DFT results

* gas-phase dissociative electron attachment e⁻ + ZrCp2Cl → ZrCp2 + Cl⁻: r2SCAN-D4//ωB97X-D3(BJ) (remark: not checked against measurements) 0 K thermochemical limit for the reaction 1.64 eV
* the reaction HBr* → Br* + H* on Mo(110): r2SCAN+rVV10//rev-vdW-DF2 (remark: not checked against measurements) energy change of the surface reaction, each species adsorbed on its own -2.78 eV
* aqueous Si-O scission with HF as the etching species (Si(OSiH3)2F-OSiH3 cluster for SiO2), associative pathway, 3 additional explicit waters, etchant concentration 1 mol/L: ωB97M-V/SMD//B3LYP-D4 (remark: this method missed its lab check) ΔEel(separated reactants → reactant complex) -30.7 kJ/mol, electronic energy of the first transition state (Si–F bond formation with hydrogen transfer) with respect to the isolated reactants -30.9 kJ/mol, electronic energy of INT (adduct) relative to infinitely separated reactants -40.1 kJ/mol, electronic energy of TS2 (Si-O bond cleavage and H transfer) relative to the separated reactants -17.0 kJ/mol, electronic energy of the product complex relative to the isolated reactants -34.1 kJ/mol
* O_i near the a-Al2O3/a-InGa3Zn2O8 interface, depth of 2.9 Å in amorphous Al2O3 from interface 2, 2 O neighbor(s) in charge state +2, 3 Al neighbor(s) in charge state -2: HSE06 (remark: one site in one model; a metastable level; the glass itself may hold the carrier; this method missed its lab check; includes rebonding) ΔQ (0/-1) 5.4 amu^½ Å